crystal & space group & system & functional & remark & electron affinity [eV] & lab value \\
\hline
BiInS3 (001) surface & Pnma, #62 & 13.0 Å film & r2SCAN & - & 4.17 & - \\
Ra2TlTaO6 (110) surface & Fm-3m, #225 & 12.0 Å film & HSE06 & - & 4.42 & - \\
GaAl3As2Sb2 & P3m1 & (11-20) surface, 8.3 Å film & LDA & - & 3.85 & - \\
low cristobalite (silica) & - & (001) surface plane, 8.8 Å film & HSE06 & - & 3.85 & SiO2 (amorphous): electron affinity = 0.9 eV (300 K, approximate) \\
CoAsS & Pca21 & (010) surface, 16.5 Å film & mTASK & - & 4.38 & - \\
tetragonal yttrium niobate (101) surface & I41/a, #88 & 9.3 Å film & vdW-DF2 & - & 2.33 & - \\
In2Ga2S3Te3 & - & sheet & SCAN+rVV10 & doubtful & 4.80 & - \\
BaCuCrTe3 (010) surface & P21/m, #11 & 4.2 Å film & PBEsol+SOC & - & 4.35 & - \\
RuAsSe & P21 & (100) surface, 11.2 Å film & LDA & - & 5.23 & - \\
Rb2CuCl2Br2 (001) surface & Cmce, #64 & 10.7 Å film & HSE06 & - & 4.96 & - \\
BaLaNO (11-20) surface & R3m, #160 & 5.7 Å film & vdW-DF & - & 0.74 & - \\
NaAg2AsO4 (100) surface & I-42m, #121 & 4.9 Å film & PBEsol & - & 3.84 & - \\
InAlO3 (11-20) surface & R3c, #161 & 5.1 Å film & r²SCAN+D3(BJ)-ATM & - & 4.38 & - \\
Pb4SnSe2Te3 & C2/m & (010) surface, 8.9 Å film & r2SCAN & - & 3.65 & - \\
hafnium(IV) nitride (10-11) surface & R-3m, #166 & 14.6 Å film & PBEsol & - & 4.46 & - \\
Na2TlNbO4 (100) surface & I-42m, #121 & 5.9 Å film & PBEsol & - & 3.25 & - \\